{"compound": "HfO2", "space_group": "Pca21", "system": "Nb on Hf's site", "method": "HSE", "zero-phonon line energy E_ZPL for capture of a hole by the defect with charge 0 [eV]": 3.59, "structural relaxation energy after a defect of charge 0 captures a hole [eV]": 0.96, "mean phonon energy ħω for hole capture at q = 0 [meV]": 74, "Huang–Rhys factor S (lower bound, hole capture, q = 0)": 13.0, "classical barrier height Eb for nonradiative h⁺ capture at q = 0 [eV]": 1.81, "Eem (radiative h⁺ capture, initial charge 0) [eV]": 2.63}
{"compound": "rhombohedral Mg4PdPt2Ag", "space_group": "R-3m", "system": "(01-12) surface, top layer PdAg, then 2 Mg and, on the other side, top layer 2 Mg, then 2 Pt", "method": "r²SCAN", "mean surface energy γ [J m-2]": 1.30, "average tensile surface stress (τ11 + τ22)/2 [N/m]": 1.4}